{"formula": "Al3Sc", "sg": "Pm-3m, No. 221", "case": "Ca-on-Sc substitution", "xc": "DFT (r2SCAN)", "remark": "not checked against measurements", "solution energy of Ca relative to bulk Ca and bulk Sc [eV]": 1.46}
{"formula": "the aqueous cleavage of the Si-O bond of Si(OH)3-OSi(OH)3 (a cluster model of SiO2) by HF", "case": "6 further explicit waters, etchant at 1 mol/L, associative path", "xc": "ωB97M-V/SMD//B3LYP-D4", "remark": "this method missed its lab check", "free energy of the pre-reaction complex with respect to the isolated reactants at 25 °C [kJ/mol]": 8.0, "ΔG‡(TS1) vs. separated reactants (Si–F formation, 25 °C) [kJ/mol]": 44.5, "free energy of intermediate 1 (adduct) at 25 °C with respect to the separated reactants [kJ/mol]": 25.7, "G_rel of the 2nd TS (H transfer, 25 °C, reference: reactants at infinite separation) [kJ/mol]": 31.1, "Gibbs free energy of the second intermediate (adduct) relative to the separated reactants at 25 °C [kJ/mol]": 30.0, "ΔG(separated reactants → Si-O cleavage TS3) at 25 °C [kJ/mol]": 33.6}
{"formula": "Nb2O5 (amorphous)", "case": "reaction Nb-O + CH3OH → Nb-OCH3 + H-O of one molecule with one Nb-O bond, one bond chosen for a low-lying TS, d(Nb–O) = 3.39 Å, ∠Nb–O–Nb = 113° and 134° from this bond, 5 O on the attacked Nb, 2 Nb on the leaving O", "xc": "r²SCAN on r²SCAN+rVV10 geometries", "remark": "barely checked against measurements; a learned potential made the glass; other bonds change too; probably about 0.2 eV too low, to judge by coupled cluster on molecules; the search is unsure in glasses with a metal; the attacked bond doesn't fully break", "activation barrier ΔE‡ referenced to the molecule's most stable precursor state at the bond [eV]": 0.28}
{"formula": "Al2O3 on GaN(0001)", "case": "Ga atom (bonded to 1 O at 1.85 Å and 2 N at 1.90 to 1.91 Å; 2.3 Å from the defect's centre; 0.6 Å into the GaN from the interface at the Ga face (0001) of GaN) at an N vacancy with added F (charge +2; 1.3 Å into the GaN from the interface at the Ga face (0001) of GaN) in a stack", "xc": "PBEsol ΔSCF on HSE06 geometries", "remark": "atoms' shifts narrowly missed their lab check; one small model of the interface; the glass has partly ordered", "Ga 2p core-level shift relative to the mean binding energy inside defect-free GaN [eV]": 1.82, "initial-state contribution to the Ga 2p core-level shift relative to the mean line position inside defect-free GaN [eV]": 1.53, "core-hole relaxation part of the Ga 2p chemical shift with respect to the mean line inside the defect-free GaN [eV]": 0.29}